{"compound": "BaPt2Zn2", "space_group": "I4/mmm", "system": "(100)-oriented surface, thickness t = 8.6 Å", "method": "HSE06 hybrid DFT", "remark": "doubtful: it includes the strain energy of another functional's geometry", "surface energy σ [J m⁻²]": 0.91}
{"compound": "Ba2Pt6GeAs", "space_group": "R-3m", "system": "(11-20) surface, 10.0 Å film", "method": "PET-MAD-S 1.6 (machine-learned potential)", "surface energy σ [J m⁻²]": 0.99}
{"compound": "Pb2Sn2S3Se", "space_group": "P4mm", "system": "(110)-oriented surface, thickness t = 8.8 Å", "method": "PET-OMat-S (machine-learned potential)", "surface energy σ [J m⁻²]": 0.19}
{"compound": "Ge2SbTe4", "space_group": "C2/m", "system": "(110)-oriented surface, thickness t = 11.6 Å", "method": "DFT (PBEsol)", "surface energy σ [J m⁻²]": 0.31}